We ran DFT (r2SCAN) on the MgAl2GeO6 (1 0 0) surface (C2/c) (7.9-Å-thick slab) (remark: doubtful: it includes the strain energy of another functional's geometry) and found that its surface energy is 0.42 J/m2.

We ran hybrid DFT (HSE06) on the La3FeC3 (1 0 0) surface (Cmcm) (8.6-Å-thick slab) (remark: doubtful: it includes the strain energy of another functional's geometry) and found that its surface energy is 1.27 J/m2.

We ran DFT (r2SCAN) on the MgRuNiAl (1 1 0) surface (F-43m) (4.2-Å-thick slab) and found that its surface energy is 1.81 J/m2.

We ran DFT (r2SCAN) on the (010) surface of Ca5As4P4 (C2/m) (18.1 Å film) and found that its surface energy is 0.64 J/m2.

We ran EAM (force field) on the AgCu2 (1 1 0) surface (I4/mmm) (3.8-Å-thick slab) and found that its surface energy is 1.20 J/m2.

We ran hybrid DFT (HSE06) on the ScBiS2 (0 1 0) surface (C2/c) (3.6-Å-thick slab) (remark: doubtful: it includes the strain energy of another functional's geometry) and found that its surface energy is 0.53 J/m2.

We ran hybrid DFT (HSE06) on the Mg2YNi (0 0 1) surface (Cmcm) (12.3-Å-thick slab) (remark: doubtful: it includes the strain energy of another functional's geometry) and found that its surface energy is 0.98 J/m2.

When the BaMg5Pt2 (1 0 0) surface (Immm) (10.8-Å-thick slab) is calculated with r2SCAN+SOC (remark: doubtful: it includes the strain energy of another functional's geometry), the surface energy is 0.88 J/m2.

We ran DFT (r2SCAN) on the ZnSnPSb (0 1 0) surface (Cc) (4.2-Å-thick slab) and found that its surface energy is 0.52 J/m2.

When the W2Co3Ni3 (10-10) surface (R32) (5.8-Å-thick slab) is calculated with EAM (force field), the surface energy is 1.64 J/m2.

When the (110) surface of Pd8AgTe2 (C2/m) (7.8 Å film) is calculated with r2SCAN-L (remark: doubtful: it includes the strain energy of another functional's geometry), the surface energy is 1.14 J/m2.

We ran hybrid DFT (HSE06) on the (11-20) surface of Lu2O2Se (P-3m1) (7.4 Å film) and found that its surface energy is 1.13 J/m2.

We ran r2SCAN+SOC on the NbCuAl (1 1 0) surface (I4mm) (16.2-Å-thick slab) and found that its surface energy is 1.95 J/m2.

When the rhombohedral BaCeO3 (11-20) surface (12.5-Å-thick slab) is calculated with DFT (r2SCAN), the surface energy is 0.87 J/m2.

We ran hybrid DFT (HSE06) on the YbH2O2Cl (0 1 0) surface (P2_1/m) (5.3-Å-thick slab) (remark: doubtful: it includes the strain energy of another functional's geometry) and found that its surface energy is 0.50 J/m2.

When the Pb3SnSe4 (1 1 0) surface (P4/mmm) (6.1-Å-thick slab) is calculated with HISS (remark: doubtful: it includes the strain energy of another functional's geometry), the surface energy is 0.10 J/m2.

We ran r2SCAN+rVV10 on the CaMg2AsSb (11-20) surface (P3m1) (11.2-Å-thick slab) (remark: doubtful: it includes the strain energy of another functional's geometry) and found that its surface energy is 0.88 J/m2.

When the (010) surface of Cr2Ag2SbS6 (C2/m) (10.7 Å film) is calculated with hybrid DFT (HSE06), the surface energy is 0.49 J/m2.

We ran DFT (r2SCAN) on the (101) surface of Nb5Cr4Fe (P4/mmm) (12.0 Å film) and found that its surface energy is 2.47 J/m2.

When the Cd2Zn3S4Se (1 0 0) surface (I-4m2) (3.9-Å-thick slab) is calculated with DFT (PBEsol), the surface energy is 0.37 J/m2.

We ran r2SCAN+D3(BJ) on the (100) surface of TiRh5 (Cmmm) (5.7 Å film) and found that its surface energy is 3.19 J/m2.

We ran GAM on the (110) surface of InAl5 (P4/mmm) (10.4 Å film) and found that its surface energy is 1.35 J/m2.

We ran hybrid DFT (HSE06) on the CaMnFeSi2 (1 0 0) surface (I-4m2) (7.7-Å-thick slab) (remark: doubtful: it includes the strain energy of another functional's geometry) and found that its surface energy is 1.24 J/m2.

When the TiTaAl (10-10) surface (P6_3/mmc) (15.8-Å-thick slab) is calculated with HSE12 (remark: doubtful: it includes the strain energy of another functional's geometry), the surface energy is 2.76 J/m2.